Calculated properties

HSE06+D3(BJ) run on VTe₃ (space group P2₁/m) finished: computed band gap E_g = 0.0 eV
DFT (LDA) run on CaMgYZn(110) (space group P4mm), 10.1 Å thin film finished: density of states within about 0.2 eV of the Fermi energy = 0.883 states/eV per atom
optB86b-vdW+U run on HCrO₂ (space group Cc), neutral point defect V_{Cr}, cell size N_atoms = 32 (remark: doubtful: the moment doesn't fit the electron count, so bands are partly filled on this k-mesh) finished: computed maximum gap around the Fermi energy = 1.297 eV, computed E_LUMO − E_HOMO = 0.000 eV [experimental value: HCrO2 (phase not stated): optical gap = 3.0 eV (n-type inner layer of passive film on Cr, pH 8.5 buffer, photocurrent spectroscopy)]
DFT (r2SCAN) run on NbO (space group Pm-3m), C substituting for O, 1 in 12 finished: lattice parameter a = 4.228 Å, average distance from the dopant site to its 4 nearest neighbors = 2.077 Å, change in average atomic volume = 0.738 %
r²SCAN+rVV10 run on Cd₃O₂S (space group Cc) (remark: doubtful: it includes the strain energy of another functional's geometry) finished: enthalpy of formation = -1.0 eV atom⁻¹
DFT (PBEsol) run on Rh4Ni (space group Immm) (remark: without LO-TO splitting) finished: ω_max(Γ) = 233 cm-1
MACE-MPA-0 (machine-learned potential) run on V₈Zn (space group I4/mmm), point defect Mo_{V} (next to 12 V and 2 Zn), 1 out of 24 finished: ΔE_sub = -0.1 eV
DFT (LDA) run on MnAu6CdAg (space group Cm) (remark: doubtful: it includes the strain energy of another functional's geometry) finished: enthalpy of formation = 0.0 eV atom⁻¹
hybrid DFT (HSE06) run on Fe₅Sn(110) (space group C2/m), 14.2 Å thin film finished: magnetic moment per atom = 2.4 μB per atom
hybrid DFT (HSE06) run on La₂ZnGe (space group Fm3̄m), neutral point defect Hᵢ, 32-atom cell, chemical potentials of the pure elements (remark: doubtful: it includes the strain energy of another functional's geometry) finished: formation energy = 0.0 eV
HISS run on YMnSiN, thin (100)-oriented layer, approximately 7 Å thick, indexed in the ordered unit cell, with Ni on the outermost Mn sites finished: maximum site-projected spin moment = 3.128 μ_B
HSE12 run on Mg₄Pd₅Cu(110) (space group P4/mmm), 8.9 Å thin film finished: vacuum work function = 4.0 eV
hybrid DFT (HSE06) run on Ba3CaMg2 (space group P4/mmm), neutral Ca vacancy, 24-atom cell finished: density of states within about 0.4 eV of the Fermi energy = 0.966 states/eV per atom
vdW-DF2 run on Cr₂MnZnF₈(100) (space group C2/m), 10.2 Å thin film (remark: not the ground state) finished: magnetic moment per atom = 1.1 μB per atom
BEEF-vdW run on Zr₄Co₃Rh₃Ni₆ (space group Fmmm) (remark: doubtful: it includes the strain energy of another functional's geometry) finished: energy of mixing ΔE_mix (reference states: Zr₂Rh₃Ni₃ and Zr₂Co₃Ni₃, both in space group Pmmm) = 8.569 meV/atom
DFT (PBEsol) run on LuHOSe (space group P21/m), (100) surface, 10.1 Å film finished: E_vac − E_CBM = 3.0 eV
DFT (r2SCAN) run on BaIrPdIn₂(100) (space group P4/nmm), 7.0 Å thin film finished: mean nearest-neighbour (NN) spacing = 2.779 Å, slab thickness d between the centres of the outermost atoms = 5.050 Å, smallest interatomic separation = 2.604 Å
hybrid DFT (HSE06) run on Pd₂ZnIn₂, thin (100)-oriented layer, approximately 10 Å thick, indexed in the ordered unit cell, with Tl on the outermost In sites finished: density of states within about 0.2 eV of the Fermi energy = 0.356 states/eV per atom
DFT (PBEsol) run on L12 Ni₃Ge, point defect In_{Ge}, 1 out of 8 finished: ΔE_sub = 1.2 eV
DFT (r2SCAN) run on HfPtNiIn(110) (space group F4̄3m), 9.0 Å thin film finished: surface energy σ = 1.5 J/m2
hybrid DFT (HSE06) run on Ba₄CaTe₅(112̄0) (space group R3̄m), 9.6 Å thin film finished: computed band gap E_g = 2.3 eV
DFT (PBEsol) run on Rh₃Co₇ (space group Amm2) (remark: without LO-TO splitting) finished: ω_max(Γ) = 280 cm-1
DFT (r2SCAN) run on purple plague (AuAl2) (space group Fm-3m), (311) surface, 5.4 Å film finished: surface energy σ = 1.6 J/m2
hybrid DFT (HSE06) run on Y₂ZrCo₂(100) (space group Immm), 7.5 Å thin film finished: vacuum work function = 3.2 eV